Calculated properties

DFT-r2SCAN gives YGeRuO6 (space group P-31c) a total magnetic moment per atom of 0.00 Bohr magnetons per atom.
DFT-r2SCAN gives InAuBaO4 (space group P2/c) a total magnetic moment per atom of 0.00 Bohr magnetons per atom.
r2SCAN+rVV10 gives V3Se5 (space group C2/m) a total magnetic moment per atom of 0.62 Bohr magnetons per atom.
DFT-r2SCAN predicts that Sc10Ti13N27 (space group C2/m) has a total magnetic moment per atom of 0.00 Bohr magnetons per atom.
DFT-r2SCAN predicts that Sc2RhIr11Sn2B2 (space group P4/mmm) has a total magnetic moment per atom of 0.00 Bohr magnetons per atom.
r2SCAN+U predicts that CuNdO3 (space group R-3c) (remark: 4f moments left out) has a total magnetic moment per atom of 0.00 Bohr magnetons per atom.
DFT-r2SCAN gives BeFeSi (space group Pnma) a total magnetic moment per atom of 0.00 Bohr magnetons per atom.
r2SCAN+rVV10 gives MnZrP2S (space group P2_1/m) a total magnetic moment per atom of 0.00 Bohr magnetons per atom.
r2SCAN+rVV10 gives Bi2Al4O8(O2) (space group Pbam) a total magnetic moment per atom of 0.00 Bohr magnetons per atom.
DFT-r2SCAN predicts that ZrFe (space group Cmcm) has a total magnetic moment per atom of 0.00 Bohr magnetons per atom.
r2SCAN+rVV10 predicts that Fe2AlSbS5 (space group P21) has a total magnetic moment per atom of 0.00 Bohr magnetons per atom.
DFT-r2SCAN predicts that Ba3YInSb4 (space group P21/m) has a total magnetic moment per atom of 0.00 Bohr magnetons per atom.
DFT-r2SCAN predicts that ZnMn2SiS5 (space group Cmm2) has a total magnetic moment per atom of 0.00 Bohr magnetons per atom.
r2SCAN+rVV10 predicts that V4SiAs4 (space group P4/mcc) has a total magnetic moment per atom of 0.00 Bohr magnetons per atom.
DFT-r2SCAN predicts that Ga3C (space group P-3m1) has a total magnetic moment per atom of 0.00 Bohr magnetons per atom.
r2SCAN+U predicts that TiNb2O4 (space group P-1) has a total magnetic moment per atom of 0.00 Bohr magnetons per atom.